| Formula | Space group | System | Functional | Remark | Result |
|---|---|---|---|---|---|
| Zr6FeSb2 | No. 157 | Hf on the Zr site (14-fold site), 1 of 18 replaced | HSE06 | - | near-Fermi-level density of states (DOS, window half-width ≈ 0.4 eV) 0.668 states/eV per atom |
| Ca3YZr2N6 | No. 12 | (010) surface, slab thickness = 5.0 Å | HSE06 | - | near-Fermi-level density of states (DOS, window half-width ≈ 0.2 eV) 0.330 states/eV per atom |
| pyrite PdN2 | Pa-3 | (001) surface, 9.7 Å film | HISS | doubtful: it includes the strain energy of another functional's geometry | specific surface energy -2.87 J/m² |
| Ba4In2O | No. 11 | neutral antisite In on the Ba sublattice (site 1 of 3), simulation box of 28 atoms | PBEsol | - | near-Fermi-level density of states (DOS, window half-width ≈ 0.4 eV) 0.768 states/eV per atom |
| AgZn2Ga | No. 123 | (110) surface, slab thickness = 9.6 Å | mBEEF | - | computed band gap 0.00 eV |
| SrMgLaIn | No. 99 | (110) surface, slab thickness = 13.9 Å | r2SCAN | - | mean distance to the closest neighbouring atom 3.373 Å; distance between the top and bottom atomic planes of the slab 11.84 Å; minimum interatomic distance 3.260 Å |
| CaNi3Sb2 | No. 12 | (100) surface, slab thickness = 7.1 Å | HSE06 | - | near-Fermi-level density of states (DOS, window half-width ≈ 0.2 eV) 0.576 states/eV per atom |
| Hf3Ni2Si3Ge | No. 8 | - | r2SCAN | - | ΔH_f -0.74 eV atom⁻¹ |
| ordered WTe0.75Se2.25 | No. 1 | - | PET-OMAD-S (machine-learned potential) | doubtful: it includes the strain energy of another functional's geometry | ΔH_f -0.21 eV atom⁻¹ |
| Ta3Mn | No. 223 | neutral antisite Ta on the Mn sublattice, 32-atom supercell, Mn-rich conditions | r2SCAN-L | doubtful: it includes the strain energy of another functional's geometry | formation energy E_f 0.68 eV |
| Pb3TeO4I2 | No. 38 | - | PBEsol | - | Debye temperature from elastic constants 203.4 K |
| Zr6CoSi2 | No. 157 | Pt on the Co site, 1 of 6 replaced | PBEsol | - | near-Fermi-level density of states (DOS, window half-width ≈ 0.4 eV) 1.008 states/eV per atom |